Simulation summary

Q: What does r²SCAN molecular dynamics give for one impact of a neutral 25 eV He atom on bare W(100) slab (normal incidence, impact parameters 0.81 Å to top-layer W and 1.67 Å to W at depth 1.5 Å, slab at 0 K, depth measured from the topmost host atom, positive inward) (remark: one trajectory, not a mean)?
A: The kinetic energy of the slab (at 0.4 fs) is 0.00 eV, the kinetic energy of the slab (at 2.2 fs) is 0.00 eV, the kinetic energy of the slab (at 4.1 fs) is 0.00 eV, the kinetic energy of the slab (at 6 fs) is 0.00 eV, the kinetic energy of the slab (at 8 fs) is 0.04 eV and the kinetic energy of the slab (at 10.5 fs) is 0.51 eV.

Q: What does r²SCAN molecular dynamics give for one impact of a neutral 14.3 eV Xe atom on bare Pt(111) (incident at 45° from the normal, on a line that passes 0.88 Å from Pt at the top and 1.29 Å from Pt at the top, slab at 0 K, depths below the host's highest atom, negative above it) (remark: one trajectory, not a mean)?
A: The kinetic energy of the slab (at 1.3 fs) is 0.00 eV, the kinetic energy of the slab (at 16.5 fs) is 0.00 eV, the kinetic energy of the slab (at 30.6 fs) is 0.00 eV, the kinetic energy of the slab (at 44.8 fs) is 0.00 eV, the kinetic energy of the slab (at 59.1 fs) is 0.01 eV and the kinetic energy of the slab (at 73.9 fs) is 0.14 eV.

Task: estimate the r²SCAN molecular dynamics result for one impact of a neutral 50 eV Ar atom on H-Si(100)(2×1) with one Si-H bond on each dimer atom (incident along the normal, on a line that passes 1.92 Å from Si 1.2 Å below the top and 0.14 Å from Si 2.5 Å below the top, slab at 0 K, depths below the host's highest atom, negative above it) (remark: one trajectory, not a mean).
Answer: kinetic energy of the slab (at 0.8 fs) 0.00 eV, kinetic energy of the slab (at 5 fs) 0.00 eV, kinetic energy of the slab (at 9.2 fs) 0.00 eV, kinetic energy of the slab (at 13.4 fs) 0.01 eV, kinetic energy of the slab (at 17.7 fs) 0.03 eV and kinetic energy of the slab (at 22.1 fs) 0.31 eV